Calculated properties

When an O atom (bonded to 3 In and 1 Ga; to 2 In and 1 Ga without the defect; 2.78 Å from the defect) at interstitial H (charge -1; as H on metal; nearest metals Ga at 1.6 Å, In at 2.6 Å, Zn at 2.7 Å, In at 3.4 Å and Ga at 3.6 Å) in low-density a-InGaZnO4 model with ρ = 4.75 g·cm⁻³ is calculated with HSE06 on r2SCAN geometries (remark: such values missed their lab check; a learned potential made the glass; usually not the lowest form at this charge), the quadrupole coupling C_Q of ¹⁷O is -2.45 MHz.

We ran LAK on r2SCAN geometries on an O atom (bonded to 2 In and 2 Zn; 2.46 Å from the defect) at interstitial H (charge -1; as H on metal; nearest metals Zn at 1.6 Å, In at 2.0 Å, Zn at 2.3 Å, Zn at 2.8 Å and In at 3.3 Å) in amorphous In-Zn-O with In:Zn = 1:2 (remark: such values missed their lab check; a learned potential made the glass; usually not the lowest form at this charge) and found that its quadrupole coupling C_Q of ¹⁷O is 1.67 MHz.